When sphalerite-structure ZnO:Cd (41.7 at.% of cations) (cell and ions relaxed to zero stress, single Zn28Cd20O48 SQS cell) is calculated with PBEsol (remark: not checked against measurements), the lattice parameter a is 4.749 Å.
When zinc blende AlN co-doped with 12.5% Zn and 4.17% Mo on the cation sites (cell and ions relaxed to zero stress, single Al40Zn6Mo2N48 SQS cell) is calculated with PBEsol (remark: not checked against measurements), the lattice parameter a is 4.419 Å.
We ran PBEsol on anatase TiO2:Gd (2 Gd replacing Ti, 1 O vacancy, 16-formula-unit cell) (space group P1, fully optimized lattice, most stable atomic arrangement found, axes referred to ideal anatase with a ≤ b) (remark: not checked against measurements; the anatase cell is probably only metastable) and found that its lattice parameter a is 3.781 Å, its unit-cell dimension b is 3.811 Å, its c-axis lattice constant is 10.052 Å, its formula-unit volume is 36.21 Å³ and its maximum deviation of the cell angles from 90° is 0.3 degrees.
We ran HSE06 on ZnO (wurtzite), Be content 41.7% of cation sites (cell and ions relaxed to zero stress, single Zn28Be20O48 SQS cell) (remark: not checked against measurements) and found that its lattice parameter a is 3.012 Å and its c-axis lattice parameter is 4.869 Å.
We ran r²SCAN on zinc blende GaN co-doped with 12.5% Mg and 12.5% Si on the cation sites (cell and ions relaxed to zero stress, single Ga36Mg6Si6N48 SQS cell) (remark: not checked against measurements) and found that its lattice parameter a is 4.477 Å.
We ran HSE06 on Li-B co-doped wurtzite ZnO with 4.17% Li and 4.17% B on the cation sites (cell and ions relaxed to zero stress, single Zn44Li2B2O48 SQS cell) (remark: not checked against measurements) and found that its lattice parameter a is 3.211 Å and its c-axis lattice parameter is 5.166 Å.
When NaCl-type AlN with 12.5% Zn and 12.5% Zr substitution on the cation sublattice (cell and ions relaxed to zero stress, single Al36Zn6Zr6N48 SQS cell) is calculated with r2SCAN+rVV10 (remark: not checked against measurements), the lattice parameter a is 4.170 Å.
When B1 Cr2 in I4/mcm is calculated with r²SCAN (remark: the lattice has imaginary phonons at 295 K in one or more functionals), the lattice parameter a is 5.108 Å and the c-axis lattice parameter is 4.243 Å. Experimentally, B1 Cr2 (I4/mcm) has a = 5.18, c = 4.316 Å (CuAl2 type).
We ran PBEsol on AlN (wurtzite), Lu content 33.3% of cation sites ((0001) epitaxial film, -1% biaxial strain, alloy modeled by one Al32Lu16N48 SQS) (remark: not checked against measurements) and found that its lattice parameter a is 3.284 Å and its c-axis lattice parameter is 5.160 Å.
We ran r2SCAN+rVV10 on NaCl-type GaN with 8.33% Mg and 8.33% Ti substitution on the cation sublattice (cell and ions relaxed to zero stress, single Ga40Mg4Ti4N48 SQS cell) (remark: not checked against measurements) and found that its lattice parameter a is 4.223 Å.
When NaCl-type AlN with 8.33% Mg and 8.33% Zr substitution on the cation sublattice (cell and ions relaxed to zero stress, single Al40Mg4Zr4N48 SQS cell) is calculated with r2SCAN+rVV10 (remark: not checked against measurements), the lattice parameter a is 4.124 Å.
We ran r²SCAN on NaCl-type GaN with 25% Mg and 25% Zr substitution on the cation sublattice (cell and ions relaxed to zero stress, single Ga24Mg12Zr12N48 SQS cell) (remark: not checked against measurements) and found that its lattice parameter a is 4.376 Å.
We ran r2SCAN+rVV10 on layered hexagonal (held flat) AlN with Sc on 16.7% of the cation sites, with the dopants filling adjacent basal planes in turn (stress-free, Al40Sc8N48 cell) and found that its lattice parameter a is 3.376 Å and its c-axis lattice parameter is 4.181 Å.
We ran r²SCAN on rock-salt GaN doped with 8.33 at.% Er (cation basis) (cell and ions relaxed to zero stress, single Ga44Er4N48 SQS cell) (remark: not checked against measurements) and found that its lattice parameter a is 4.287 Å.
When Ge-doped polar orthorhombic (Pca2_1) Hf0.5Zr0.5O2 with Ge on 6.25% of the cation sites and uncompensated vacancies on 3.12% of the O sites (cell and ions relaxed to zero stress, single Hf15Zr15Ge2O62 SQS cell) is calculated with HSE06 (remark: not checked against measurements), the lattice parameter a is 5.277 Å, the cell length b is 5.037 Å and the c-axis lattice parameter is 5.102 Å.
We ran RPBE on alpha-Ti in P63/mmc (remark: the lattice has imaginary phonons at 295 K in one or more functionals) and found that its lattice parameter a is 2.967 Å and its c-axis lattice parameter is 4.697 Å. Experiment gives it a = 2.95, c = 4.688 Å (A3 (hcp)).
When perovskite CaTiO3 with 4 Ca replaced by La and 4 Ti by Ga in a supercell of 8 formula units (single SQS, zero stress, space group P1, pseudocubic axes with a ≤ b ≤ c) is calculated with LDA (remark: not checked against measurements), the lattice parameter a is 3.813 Å, the unit-cell dimension b is 3.817 Å, the c-axis lattice constant is 3.824 Å and the formula-unit volume is 55.66 Å³.
When anatase-type TiO2 doped with 1 Ti-site Sc and 1 O-site F per 8 formula units (lowest arrangement found, stress-free, space group Cmm2, the ideal anatase cell's axes a ≤ b) is calculated with LDA (remark: not checked against measurements), the lattice parameter a is 3.765 Å, the unit-cell dimension b is 3.775 Å, the c-axis lattice constant is 9.592 Å and the formula-unit volume is 34.08 Å³.
When zinc blende GaN with Dy on 33.3% of the cation sites (stress-free, one quasi-random Ga32Dy16N48 cell) is calculated with r²SCAN (remark: not checked against measurements), the lattice parameter a is 4.750 Å.
When CaTiO3 perovskite ((001)-oriented film under +1% biaxial strain, space group P21, pseudocubic setting with a ≤ b) is calculated with LDA (remark: not checked against measurements; its symmetry isn't settled), the lattice parameter a is 3.805 Å, the unit-cell dimension b is 3.805 Å, the c-axis lattice constant is 3.746 Å, the formula-unit volume is 54.22 Å³, the mean interoctahedral B–X–B bond angle is 153.4 degrees and the maximum deviation of the cell angles from 90° is 1.2 degrees.
When Ga-doped rutile TiO2 with 2 Ga replacing Ti and 1 O vacancy per 8 formula units (lowest-energy configuration found, (110) film epitaxially strained to RuO2, space group P1, axes of the ideal rutile cell with a ≤ b) is calculated with r2SCAN+rVV10 (remark: not checked against measurements; for one orientation of the dopants), the lattice parameter a is 4.485 Å, the unit-cell dimension b is 4.497 Å, the c-axis lattice constant is 3.106 Å, the formula-unit volume is 31.30 Å³ and the maximum deviation of the cell angles from 90° is 2.4 degrees.
We ran LDA on Sr2TiO4 in the Ruddlesden-Popper structure ((001) film clamped to the lattice of LaNiO3, space group I4/mmm, the ideal Ruddlesden-Popper cell's axes a ≤ b) (remark: not checked against measurements) and found that its lattice parameter a is 3.759 Å, its unit-cell dimension b is 3.759 Å, its c-axis lattice constant is 12.542 Å, its formula-unit volume is 88.60 Å³ and its mean interoctahedral B–X–B bond angle is 180.0 degrees.
We ran PBEsol on a rocksalt (RS) AlN supercell with substitutional doping of 4.17 Ti per 100 cations and 4.17 C per 100 anions (cell and ions relaxed to zero stress, single Al46Ti2C2N46 SQS cell) (remark: not checked against measurements) and found that its lattice parameter a is 4.064 Å.
We ran r2SCAN+rVV10 on GaN (wurtzite), La content 8.33% of cation sites ((0001) epitaxial film, -2% biaxial strain, alloy modeled by one Ga44La4N48 SQS) (remark: not checked against measurements) and found that its lattice parameter a is 3.183 Å and its c-axis lattice parameter is 5.316 Å.
We ran HSE06 on polar o-HfO2 co-doped with cation-site Y (12.5%) and anion-site F (6.25%) (cell and ions relaxed to zero stress, single Hf28Y4O60F4 SQS cell) (remark: not checked against measurements) and found that its lattice parameter a is 5.272 Å, its cell length b is 5.080 Å and its c-axis lattice parameter is 5.117 Å.
When rock-salt HfN is calculated with r²SCAN, the lattice parameter a is 4.5253 Å. When HfN (Fm-3m) is measured, a = 4.51 Å (cubic, combustion-synthesized powder).
When Ca-Zr co-doped wurtzite AlN with 16.7% Ca and 16.7% Zr on the cation sites ((0001) epitaxial film, -1% biaxial strain, alloy modeled by one Al32Ca8Zr8N48 SQS) is calculated with r²SCAN (remark: not checked against measurements), the lattice parameter a is 3.277 Å and the c-axis lattice parameter is 5.213 Å.
We ran r2SCAN+rVV10 on layered hexagonal phase of ZnO with indium on 4.17% of the cation sites and a compensating cation-vacancy concentration of 2.08% of those sites, constrained to stay flat (cell and ions relaxed to zero stress, single Zn45In2O48 SQS cell) (remark: not checked against measurements) and found that its lattice parameter a is 3.427 Å and its c-axis lattice parameter is 4.454 Å.
When hexagonal wurtzite GaN having Mg on 12.5% of its cation sites and compensating vacancies on 4.17% of its N sites (cell and ions relaxed to zero stress, single Ga42Mg6N46 SQS cell) is calculated with LDA (remark: not checked against measurements), the lattice parameter a is 3.185 Å and the c-axis lattice parameter is 5.170 Å.
We ran r²SCAN on a rocksalt (RS) GaN supercell with substitutional doping of 4.17 Mg per 100 cations and 4.17 O per 100 anions (cell and ions relaxed to zero stress, single Ga46Mg2N46O2 SQS cell) (remark: not checked against measurements) and found that its lattice parameter a is 4.222 Å.
When B1 Ni2 in I4/mcm is calculated with PBEsol, the lattice parameter a is 4.9192 Å and the c-axis lattice parameter is 4.2095 Å. In the lab, it shows a = 4.993, c = 4.249 Å (CuAl2 type).
When vacancy-compensated Si-doped zinc-blende GaN (Si on 12.5% and vacancies on 4.17% of cation sites) (cell and ions relaxed to zero stress, single Ga40Si6N48 SQS cell) is calculated with LDA (remark: not checked against measurements), the lattice parameter a is 4.414 Å.